We ran r2SCAN meta-GGA on a S-on-N substitution adjacent to a S-on-N substitution in c-BN (charge 0) (remark: such values missed their lab check, which had only other elements) and found that its B 1s E_B(defective) − E_B(pristine) in the initial-state picture for an atom 1.5 Å from the defect centre is -1.85 eV, its B 1s BE(defective) − BE(pristine), initial state only, 2-atom mean for the lower-valued of 2 kinds of site at 2.2 Å from the defect centre is 0.01 eV, its average initial-state B 1s core-level shift (CLS, binding-energy scale) from pristine bulk for 2 atoms in the shell 2.2 Å from the defect center, higher in value of the shell's 2 environments is 0.29 eV, its B 1s E_B(defective) − E_B(pristine) in the initial-state picture for an atom 2.8 Å from the defect centre is 0.48 eV, its initial-state chemical shift of the B 1s binding energy with respect to the defect-free host, averaged over 2 atoms located 2.9 Å from the center of the defect is -0.09 eV and its B 1s E_B(defective) − E_B(pristine) in the initial-state picture for an atom 3.0 Å from the defect centre is -0.98 eV.